First-principles data

α-quartz SiO2 (P3221), B on Si's site next to interstitial Cu, charge 0, atom: B with 4 O at 1.42 to 1.54 Å, part of the defect by r²SCAN -> Bader charge of B (ground state) 2.44 e